Calculated properties

| crystal | case | theory | remark | result |
|---|---|---|---|---|
| Ti-doped monoclinic ZrO₂ (P21/c) with 12.5% of cation sites substituted | epitaxially strained to the (001) plane of the polar phase at -2% biaxial strain, in its own lowest-energy orientation, single Zr₂₈Ti₄O₆₄ SQS | r²SCAN+rVV10 | - | average length of bonds to Ti 2.004 Å |
| a (001) superlattice of anatase TiO2 and SnO2 | 2 and 1 cation planes in turn, stress-free, space group I41/amd | r²SCAN+rVV10 | not checked against measurements | mean Ti–X distance (X = bonded atom) 1.961 Å; minimum bond length around Ti 1.949 Å; effective number of neighbours coordinating titanium 6; max. Ti displacement from ideal site 0.08 Å; mean Sn–X distance (X = bonded atom) 2.027 Å; minimum bond length around Sn 1.993 Å |